orthorhombic BiSnMn (Fmmm, orthorhombic) by PBE → longest distance from Mn to its first shell of neighbours 2.969 Å